Lu₂La₂SiGeO in Cmmm, No. 65 by r2SCAN+rVV10 → average volume per atom 22.9 A^3/atom
Ni3Al5 in C2/m, +3% biaxial strain in the (001) plane by PET-OMat-S (machine-learned potential) → average volume per atom 13.8 A^3/atom
Fe-Co-Pd compound FeCoPd₆ in P4/mmm, No. 123, -2.25% biaxial strain in the (001) plane by GGA-PBEsol → average volume per atom 13.6 A^3/atom
iridium aluminum chloride IrAlCl₆ in C2/m, No. 12 by rev-vdW-DF2 → average volume per atom 22.2 A^3/atom